DFT results

tetragonal BaO$_2$ by LMBJ -> calculated band gap 4.21 eV
Na2PbGeSe4 [Cm], +1.5% biaxial strain in the (010) plane by DFT-r2SCAN -> calculated band gap 1.64 eV
Pb$_3$SiGe$_4$ [No. 38], lattice fixed to that of Sn$_3$SiGe$_4$ by DFT-r2SCAN -> calculated band gap 0.00 eV
WV3S8 [P-6m2], on the lattice of WMo3S8 by DFT (LDA) -> calculated band gap 0.00 eV
BaZn$_2$GeAl [No. 107], lattice fixed to that of BaZn$_2$GeSi by vdW-DF3-opt2 -> calculated band gap 0.00 eV
In2Al2P3Sb [R3m], +2% biaxial strain in the (11-20) plane, other dimensions held by r2SCAN+SOC -> calculated band gap 0.42 eV
Tl2ICl [Amm2], +1% biaxial strain in the (001) plane, other dimensions held by RS-DDH -> calculated band gap 2.62 eV
SrYAl4 [F-43m] by r2SCAN+D3(BJ) -> calculated band gap 0.00 eV
Sr$_3$Ca$_3$CoCu$_2$Al$_3$ [No. 8], at 1 gigapascals by DFT-HSE06 -> calculated band gap 0.00 eV
Zn2HfO4 [C2/m] by DFT (LDA) -> calculated band gap 2.74 eV
Na3HF2 [P-3m1] by B1WC -> calculated band gap 4.68 eV
Ag$_2$AlBTe$_4$ [No. 82] by DFT-HSE06 -> calculated band gap 2.14 eV